First-principles data

## AgCuPtSb (space group F$\bar{4}$3m)
PBEsol results
lowest zone-center optical phonon frequency (negative if imaginary): 88.81 cm-1